* Ni2ZnAl [Fm-3m]: r²SCAN formation energy from the elements -0.46 eV per atom